Computed values

P-type transport in Mg2B24C (P-4n2, tetragonal) was studied in HSE06 with spin–orbit coupling, where its S (900 K, doping 1e+18 cm⁻³) equals 756 uV/K, its S (900 K, doping 1e+19 cm⁻³) equals 557 uV/K, its S (900 K, doping 1e+20 cm⁻³) equals 360 uV/K and its S (900 K, doping 1e+21 cm⁻³) equals 165 uV/K.
Within r²SCAN+rVV10, Sn3Se2S2 (C2/m, monoclinic) (at 300 kelvin) is found to have a median heat-carrier speed in the most thermally conductive direction of 1.4 km s⁻¹ and a median heat-carrier lifetime in the most thermally conductive direction of 9.3 ps.
BaAsSe2 (C2, monoclinic) was studied in r²SCAN+rVV10 and r²SCAN, where its band center of the strongest IR absorption equals 252 cm-1, its highest infrared intensity among the vibrational modes equals 81.6 km/mol, its total IR intensity equals 511 km/mol and its highest polar longitudinal optical phonon frequency equals 265 cm-1.
Bi2Sr2O5 (P21/m, monoclinic) was studied in r2SCAN, where its frequency of the highest phonon mode equals 668 cm-1, its highest longitudinal-optic mode frequency at the Brillouin zone centre equals 668 cm-1, its phonon band center equals 254 cm-1, its Debye temperature from the mean phonon frequency equals 488 K, its width of the widest forbidden frequency range between phonon bands equals 124 cm-1 and its E_ZPE equals 47.3 meV per atom.